Calculated properties

r2SCAN meta-GGA predicts that LiCdF$_{3}$ (space group P6$_{3}$22) has a shortest Li–F distance of 1.99 angstrom and a shortest Cd–F distance of 2.24 angstrom.

r²SCAN+rVV10 predicts that AgInTe2 (space group I-42d) has a C$_{11}$ of 55.6 GPa, a C$_{12}$ of 38.8 GPa, a C$_{13}$ of 39.4 GPa, a C$_{33}$ of 54.8 GPa, a C$_{44}$ of 19.3 GPa and a C$_{66}$ of 19.4 GPa.

r2SCAN meta-GGA gives Ca12Rh5 (space group I4/m) a CIELAB lightness L* of 77, a CIE 1976 a* coordinate of 0.00, a CIELAB b* of 0.00 and a C* of 0.00.

r2SCAN meta-GGA gives DyRhIn (space group P$\bar{6}$2m) an interband part of Im ε(ω) at a photon energy of 3 eV of 15 and an interband part of Im ε(ω) at a photon energy of 5 eV of 7.4.